DFT results

GaInP2 film of thickness 0.95 µm and doping density 3 × 10^16 cm^-3
functional: DFT (PBEsol)
energy of formation from the binary constituents: 24.3 meV atom⁻¹

strontium scandium silicide (SrSc4Si4) (Pmmn, orthorhombic)
functional: r2SCAN meta-GGA
volume per atom: 21.6 Å³/atom

NV⁻ in 3C-SiC at (+1.45, +1.45, −1.1)% strain
functional: r2SCAN with broken-symmetry determinants
singlet-minus-triplet energy difference: 0.18 eV

intermetallic Ti2TaNb (Immm, orthorhombic)
functional: r2SCAN+rVV10
calculated density: 8.74 g/cm^3
ΔE vs. competing phases: 66 meV atom⁻¹
cohesive energy: 6.17 eV atom⁻¹
density of states at the Fermi level: 1.33 per eV per atom

rock salt ZrN
functional: DFT (PBE)
calculated density: 7.21 g/cm^3
ΔE vs. competing phases: -243 meV atom⁻¹
cohesive energy: 7.47 eV atom⁻¹
density of states at the Fermi level: 0.34 per eV per atom
lab value: density = 7.32 g/cm³ (cubic, 293 K), cohesive energy = 7.25 eV per atom (NaCl type)

La3BiO4I4 (Pmm2, orthorhombic)
functional: HSE06 hybrid DFT
calculated energy gap: 3.85 eV

Os3Au layer on the (0001) face of osmium held at 275 °C and 1000 Pa
functional: VASP (RPBE)
min. ΔEex with the 2nd layer: 2.19 eV
activation energy for O + H: 1.48 eV
forward activation energy of the OH + H step: 1.12 eV
log10 t_clean (t_clean in seconds): 0.90

aluminum-doped 4H-SiC with a doping concentration of 10^20.1 cm⁻³, grown at 2100 °C and anion share 1
functional: VASP (PBEsol with hybrid band edges)
log10 of the hole concentration in cm⁻³: 17.71
log10 of the number of compensating elementary charges per cm³: 17.7
dopant supersaturation: -0.106 eV

sodium lead chloride (Na2PbCl6) (P-31m, trigonal)
functional: HSE06 hybrid DFT
calculated smallest direct band-gap energy Eg,dir: 2.33 eV

FrSbO3 (R-3, rhombohedral)
functional: HSE06 hybrid DFT
calculated energy gap: 3.98 eV

lanthanum copper carbide (LaCuC) (P4_2/mmc, tetragonal), (101) surface plane
functional: r2SCAN meta-GGA
surface energy σ: 1.28 J/m²

intermetallic MoIrPd (P2/m, monoclinic)
functional: r2SCAN meta-GGA
E_f: -0.22 eV atom⁻¹

intermetallic KPt (P6_3/mmc, hexagonal)
functional: DFT (PBE)
E_f: -0.02 eV atom⁻¹

zirconium copper arsenide (ZrCuAs2) (P4/nmm, tetragonal)
functional: DFT (PBE)
calculated density: 7.37 g/cm^3
ΔE vs. competing phases: 38 meV atom⁻¹
cohesive energy: 4.52 eV atom⁻¹
density of states at the Fermi level: 0.46 per eV per atom

C impurity in Al22Ga26N48 strained by −0.5%
functional: VASP (PBEsol, Makov-Payne)
ε(+/−) depth: -0.201 eV
correlation energy U of the defect center: 0.485 eV
optical ionisation energy: 1.04 eV

intermetallic BaMg2Pt (Cmcm, orthorhombic), (130) surface plane
functional: r2SCAN+rVV10
surface energy σ: 0.79 J/m²

Cu on B in MER-type silica with 0 Ge
functional: our DFT code (rVV10)
Eb(N2): 74.1 kJ mol⁻¹
Eb(CO2): 54.9 kJ mol⁻¹
calculated density: 1.98 g/cm^3
maximum free sphere diameter Df: 3.6 Å

scandium aluminum oxide (ScAlO3) (R3m, rhombohedral)
functional: r2SCAN+rVV10
E_f: -3.59 eV atom⁻¹

Th2O2TeS (P4mm, tetragonal), (001) surface plane
functional: r2SCAN meta-GGA
surface energy σ: 0.29 J/m²

barium yttrium magnesium oxide (BaY2MgO5) (Immm, orthorhombic)
functional: r2SCAN meta-GGA
volume per atom: 13.8 Å³/atom

thallium magnesium telluride (Tl2Mg2Te3) (R-3m, rhombohedral)
functional: r2SCAN+rVV10
calculated energy gap: 0.11 eV

GaAs–AlAs mixed crystal with 40% AlAs and Be impurities at a density of 10^19 cm⁻³ (growth conditions: 650 °C, anion share 0.7)
functional: our DFT code (r2SCAN)
remark: in holes, at the solubility limit
log₁₀ of the upper limit on doping in cm⁻³: 20.10

cerium ruthenium carbide (CeRu2C2) (Fddd, orthorhombic)
functional: r2SCAN meta-GGA
calculated density: 8.80 g/cm^3
ΔE vs. competing phases: 65 meV atom⁻¹
cohesive energy: 6.55 eV atom⁻¹
density of states at the Fermi level: 0.63 per eV per atom

ZrCuAu2 (Fm-3m), (331) surface
functional: r2SCAN meta-GGA
surface energy σ: 1.42 J/m²